Simulation summary

NiCu<sub>2</sub>Zn (P4/mmm, No. 123) (under 4 GPa pressure) was studied in PBEsol, where its electronic density of states near the Fermi level (within about 0.2 eV) equals 0.281 states/eV per atom and its average Fermi velocity equals 6.348 10⁵ m/s.